Simulation summary

We ran LDA on hexagonal TiGe (P$\bar{6}$m2, no. 187) and found that its calculated E$_{gap}$ is 0.0 eV.